Relaxed structures from a DFT study of CHCCCH adsorbed on Al/Ru-terminated RuAl(110)

They can include metastable forms and reference structures, such as a clean host or a free molecule. Learned potentials proposed many of the starting structures, and made any amorphous part.

A slab (Al32C4H2Ru32), relaxed in rev-vdW-DF2 with the first 32 atoms held:
70
Lattice="10.3674 0 0 -3.4558 9.7744 0 0 0 22.5" pbc="T T F"
Ru 0.864 1.222 6
Al 3.456 1.222 6
Ru 6.048 1.222 6
Al 8.639 1.222 6
Al 0 3.665 6
Ru 2.592 3.665 6
Al 5.184 3.665 6
Ru 7.776 3.665 6
Ru -0.864 6.109 6
Al 1.728 6.109 6
Ru 4.32 6.109 6
Al 6.912 6.109 6
Al -1.728 8.553 6
Ru 0.864 8.553 6
Al 3.456 8.553 6
Ru 6.048 8.553 6
Al 0 0 8.116
Ru 2.592 0 8.116
Al 5.184 0 8.116
Ru 7.776 0 8.116
Ru -0.864 2.444 8.116
Al 1.728 2.444 8.116
Ru 4.32 2.444 8.116
Al 6.912 2.444 8.116
Al -1.728 4.887 8.116
Ru 0.864 4.887 8.116
Al 3.456 4.887 8.116
Ru 6.048 4.887 8.116
Ru -2.592 7.331 8.116
Al 0 7.331 8.116
Ru 2.592 7.331 8.116
Al 5.184 7.331 8.116
Ru 0.846 1.219 10.185
Ru 6.038 1.219 10.205
Al 8.621 1.21 10.217
Al -0.017 3.68 10.207
Al 5.2 3.651 10.207
Ru 7.775 3.666 10.19
Ru -0.855 6.112 10.205
Ru 4.337 6.112 10.185
Al 6.929 6.121 10.217
Al 3.453 8.536 10.219
Al -1.726 8.569 10.219
Ru 0.864 8.553 10.219
Ru 6.048 8.553 10.198
Al 3.458 1.224 10.252
Ru 2.592 3.665 10.25
Al 1.725 6.107 10.253
Al 1.525 2.456 12.239
Al 3.658 4.874 12.239
Al 10.337 0.028 12.332
Al 6.901 2.388 12.33
Ru 9.41 2.466 12.286
Al -1.717 4.943 12.33
Ru 6.141 4.865 12.286
Al 5.214 7.303 12.332
Ru -2.587 7.384 12.303
Al -0.038 7.397 12.298
Al 1.766 9.708 12.298
Ru 4.314 9.721 12.303
Ru 2.582 0.104 12.402
Ru 4.393 2.407 12.448
Ru 0.79 4.924 12.448
Ru 2.602 7.226 12.403
C 2.881 1.697 13.78
C 2.303 5.634 13.78
C 2.971 3.091 13.852
C 2.212 4.239 13.852
H 2.864 1.089 14.704
H 2.32 6.241 14.705

A slab (Al32C4H2Ru32), relaxed in rev-vdW-DF2 with the first 32 atoms held:
70
Lattice="10.3674 0 0 -3.4558 9.7744 0 0 0 22.5" pbc="T T F"
Ru 0.864 1.222 6
Al 3.456 1.222 6
Ru 6.048 1.222 6
Al 8.639 1.222 6
Al 0 3.665 6
Ru 2.592 3.665 6
Al 5.184 3.665 6
Ru 7.776 3.665 6
Ru -0.864 6.109 6
Al 1.728 6.109 6
Ru 4.32 6.109 6
Al 6.912 6.109 6
Al -1.728 8.553 6
Ru 0.864 8.553 6
Al 3.456 8.553 6
Ru 6.048 8.553 6
Al 0 0 8.116
Ru 2.592 0 8.116
Al 5.184 0 8.116
Ru 7.776 0 8.116
Ru -0.864 2.444 8.116
Al 1.728 2.444 8.116
Ru 4.32 2.444 8.116
Al 6.912 2.444 8.116
Al -1.728 4.887 8.116
Ru 0.864 4.887 8.116
Al 3.456 4.887 8.116
Ru 6.048 4.887 8.116
Ru -2.592 7.331 8.116
Al 0 7.331 8.116
Ru 2.592 7.331 8.116
Al 5.184 7.331 8.116
Ru 0.869 1.223 10.212
Al 3.447 1.229 10.216
Ru 6.046 1.219 10.214
Al 8.635 1.234 10.223
Al 0.005 3.653 10.197
Ru 2.594 3.673 10.215
Al 5.197 3.665 10.223
Ru 7.782 3.674 10.21
Ru -0.885 6.08 10.164
Ru 4.319 6.114 10.212
Al 6.898 6.11 10.197
Al 3.466 8.547 10.216
Ru 0.871 8.563 10.209
Ru 6.054 8.557 10.215
Al 1.75 6.102 10.262
Al -1.742 8.571 10.262
Al -0.066 7.238 12.078
Ru 7.742 0.014 12.299
Al 10.305 0.065 12.295
Al 1.76 2.444 12.33
Ru 4.345 2.417 12.299
Ru -0.826 2.509 12.308
Al 3.538 4.85 12.295
Ru 6.097 4.944 12.308
Al 5.174 7.361 12.33
Al 6.931 2.47 12.359
Al -1.711 4.91 12.356
Ru 0.898 4.89 12.446
Ru -2.6 7.364 12.446
Al 1.702 9.738 12.377
Ru 2.592 7.295 12.458
Ru -0.898 9.763 12.458
C 1.036 7.605 13.845
C -0.087 8.399 13.845
C 1.436 6.25 13.931
C -1.498 8.324 13.931
H 1.851 5.798 14.844
H -2.063 8.564 14.844

A slab (Al32C4H2Ru32), relaxed in rev-vdW-DF2 with the first 32 atoms held:
70
Lattice="10.3674 0 0 -3.4558 9.7744 0 0 0 22.5" pbc="T T F"
Ru 0.864 1.222 6
Al 3.456 1.222 6
Ru 6.048 1.222 6
Al 8.639 1.222 6
Al 0 3.665 6
Ru 2.592 3.665 6
Al 5.184 3.665 6
Ru 7.776 3.665 6
Ru -0.864 6.109 6
Al 1.728 6.109 6
Ru 4.32 6.109 6
Al 6.912 6.109 6
Al -1.728 8.553 6
Ru 0.864 8.553 6
Al 3.456 8.553 6
Ru 6.048 8.553 6
Al 0 0 8.116
Ru 2.592 0 8.116
Al 5.184 0 8.116
Ru 7.776 0 8.116
Ru -0.864 2.444 8.116
Al 1.728 2.444 8.116
Ru 4.32 2.444 8.116
Al 6.912 2.444 8.116
Al -1.728 4.887 8.116
Ru 0.864 4.887 8.116
Al 3.456 4.887 8.116
Ru 6.048 4.887 8.116
Ru -2.592 7.331 8.116
Al 0 7.331 8.116
Ru 2.592 7.331 8.116
Al 5.184 7.331 8.116
Ru 0.863 1.227 10.21
Al 3.461 1.217 10.23
Ru 6.049 1.216 10.202
Al 8.647 1.219 10.225
Al 0.014 3.655 10.241
Ru 2.586 3.665 10.21
Al 5.17 3.667 10.193
Ru 7.757 3.651 10.207
Ru -0.857 6.131 10.207
Al 1.733 6.103 10.225
Ru 4.326 6.107 10.218
Al 6.907 6.112 10.238
Ru 6.051 8.547 10.218
Al -1.734 8.565 10.193
Ru 0.87 8.553 10.202
Al 3.452 8.555 10.216
Al -1.698 4.865 12.114
Ru 7.758 0.022 12.311
Al 10.34 0.032 12.341
Al 1.805 2.389 12.311
Al 6.932 2.439 12.331
Ru 4.37 2.495 12.296
Al 3.416 4.902 12.34
Al 0.011 7.313 12.33
Ru 2.564 7.34 12.311
Al 5.126 7.371 12.31
Ru -0.896 9.71 12.296
Al 5.151 0.023 12.36
Ru -0.826 2.466 12.407
Ru 0.855 4.844 12.407
Ru 6.011 4.922 12.418
Ru 7.73 7.353 12.419
C 7.65 5.592 13.811
C -0.626 4.107 13.906
C 6.503 6.394 13.868
C -1.69 4.862 14.323
H 0.034 3.64 14.656
H 6.021 6.729 14.792

A slab (Al32C4H2Ru32), relaxed in rev-vdW-DF2 with the first 32 atoms held:
70
Lattice="10.3674 0 0 -3.4558 9.7744 0 0 0 22.5" pbc="T T F"
Ru 0.864 1.222 6
Al 3.456 1.222 6
Ru 6.048 1.222 6
Al 8.639 1.222 6
Al 0 3.665 6
Ru 2.592 3.665 6
Al 5.184 3.665 6
Ru 7.776 3.665 6
Ru -0.864 6.109 6
Al 1.728 6.109 6
Ru 4.32 6.109 6
Al 6.912 6.109 6
Al -1.728 8.553 6
Ru 0.864 8.553 6
Al 3.456 8.553 6
Ru 6.048 8.553 6
Al 0 0 8.116
Ru 2.592 0 8.116
Al 5.184 0 8.116
Ru 7.776 0 8.116
Ru -0.864 2.444 8.116
Al 1.728 2.444 8.116
Ru 4.32 2.444 8.116
Al 6.912 2.444 8.116
Al -1.728 4.887 8.116
Ru 0.864 4.887 8.116
Al 3.456 4.887 8.116
Ru 6.048 4.887 8.116
Ru -2.592 7.331 8.116
Al 0 7.331 8.116
Ru 2.592 7.331 8.116
Al 5.184 7.331 8.116
Ru 0.868 1.223 10.209
Al 3.466 1.22 10.229
Ru 6.054 1.214 10.204
Al 8.65 1.221 10.221
Al 0.013 3.65 10.241
Ru 2.584 3.666 10.21
Al 5.165 3.66 10.19
Ru 7.752 3.653 10.207
Ru -0.851 6.126 10.21
Al 1.738 6.105 10.227
Ru 4.331 6.105 10.218
Al 6.912 6.117 10.24
Ru 6.051 8.549 10.217
Al -1.733 8.558 10.195
Ru 0.871 8.554 10.202
Al 3.454 8.552 10.216
Al -1.701 4.855 12.116
Ru 7.766 0.027 12.308
Al 10.348 0.026 12.34
Al 1.805 2.386 12.309
Al 6.931 2.443 12.334
Ru 4.37 2.497 12.3
Al 3.416 4.902 12.34
Al 0.02 7.313 12.329
Ru 2.574 7.342 12.313
Al 5.136 7.378 12.308
Ru -0.889 9.71 12.293
Al 5.158 0.025 12.359
Ru -0.829 2.462 12.413
Ru 0.857 4.838 12.402
Ru 6.006 4.927 12.412
Ru 7.74 7.346 12.429
C 7.717 5.643 13.826
C -0.622 4.069 13.912
C 6.515 6.36 13.875
C -1.628 4.904 14.323
H 0.065 3.642 14.662
H 6.025 6.692 14.796

A slab (Al32C4H2Ru32), relaxed in rev-vdW-DF2 with the first 32 atoms held:
70
Lattice="10.3674 0 0 -3.4558 9.7744 0 0 0 22.5" pbc="T T F"
Ru 0.864 1.222 6
Al 3.456 1.222 6
Ru 6.048 1.222 6
Al 8.639 1.222 6
Al 0 3.665 6
Ru 2.592 3.665 6
Al 5.184 3.665 6
Ru 7.776 3.665 6
Ru -0.864 6.109 6
Al 1.728 6.109 6
Ru 4.32 6.109 6
Al 6.912 6.109 6
Al -1.728 8.553 6
Ru 0.864 8.553 6
Al 3.456 8.553 6
Ru 6.048 8.553 6
Al 0 0 8.116
Ru 2.592 0 8.116
Al 5.184 0 8.116
Ru 7.776 0 8.116
Ru -0.864 2.444 8.116
Al 1.728 2.444 8.116
Ru 4.32 2.444 8.116
Al 6.912 2.444 8.116
Al -1.728 4.887 8.116
Ru 0.864 4.887 8.116
Al 3.456 4.887 8.116
Ru 6.048 4.887 8.116
Ru -2.592 7.331 8.116
Al 0 7.331 8.116
Ru 2.592 7.331 8.116
Al 5.184 7.331 8.116
Ru 0.864 1.202 10.214
Al 3.463 1.228 10.204
Ru 6.05 1.22 10.204
Al 8.635 1.223 10.192
Al -0.033 3.599 10.215
Ru 2.58 3.674 10.214
Al 5.181 3.656 10.204
Ru 7.767 3.665 10.238
Ru 4.339 6.115 10.214
Al 6.934 6.12 10.203
Al 1.78 6.162 10.215
Al -1.731 8.528 10.203
Ru 0.861 8.561 10.238
Al 3.453 8.556 10.192
Ru 6.039 8.559 10.2
Ru -0.819 6.077 10.28
Ru 0.948 4.828 12.239
Ru 2.548 0.021 12.282
Ru 7.754 0.015 12.28
Al 10.331 0.012 12.344
Al 5.16 0.055 12.344
Al 1.71 2.406 12.326
Al 6.852 2.448 12.344
Ru 4.283 2.469 12.297
Al 3.485 4.916 12.326
Ru 6.013 4.921 12.282
Al 5.16 7.361 12.344
Ru 7.735 7.359 12.301
Al 8.554 4.907 12.367
Al -0.047 7.404 12.367
Ru 9.457 2.455 12.455
Ru 2.566 7.37 12.455
C -0.99 3.721 14.1
C -0.105 4.75 14.053
C 0.67 5.845 14.053
C 1.346 7.023 14.1
H 8.773 3.484 14.987
H 1.369 7.671 14.987
